DFT results

Compound & Space group & Functional & DOS within ~0.2 eV of E_F [states/eV per atom] \\
\hline
dicobalt silicide & P6_3/mmc & r²SCAN & 0.780 \\